Computed values

According to PBEsol, a neutral Rh-on-Au antisite defect in RhAuCu2 in P4/mmm (32 atoms/cell) has a near-Fermi-level density of states (DOS, window half-width ≈ 0.4 eV) of 1.052 states/eV per atom.
At the HSE06 level, Ag3In in Pmmn shows a near-Fermi-level density of states (DOS, window half-width ≈ 0.4 eV) of 0.255 states/eV per atom.
At the r2SCAN+D3(BJ) level, a neutral Pt vacancy in Ba6Pt2Au in P-31m (27-atom cell) shows a near-Fermi-level density of states (DOS, window half-width ≈ 0.4 eV) of 0.744 states/eV per atom.
At the BEEF-vdW level, PtSe in Fm-3m shows a near-Fermi-level density of states (DOS, window half-width ≈ 0.4 eV) of 0.546 states/eV per atom, a G_Hill of 30.50 GPa, a Young's modulus (Voigt–Reuss–Hill average) of 84.14 GPa, a C11 of 231.2 GPa, a C12 of 58.69 GPa and a C44 of 12.50 GPa.
At the vdW-DF3-opt2 level, Nb7S12 in C2/m shows a near-Fermi-level density of states (DOS, window half-width ≈ 0.4 eV) of 0.560 states/eV per atom.
At the PBEsol level, a neutral Ga vacancy (7-fold site) in BaCoGa4 in Pmma (24-atom cell) shows a near-Fermi-level density of states (DOS, window half-width ≈ 0.4 eV) of 0.549 states/eV per atom.
At the r2SCAN+SOC level, PdAg2 in Pnma shows a near-Fermi-level density of states (DOS, window half-width ≈ 0.4 eV) of 0.320 states/eV per atom.
At the optB88-vdW level, Bi replacing Se (site 1 of 3) in TaW3Se6Te2 in Pmm2 (4.17% Bi doping) shows a near-Fermi-level density of states (DOS, window half-width ≈ 0.4 eV) of 0.374 states/eV per atom.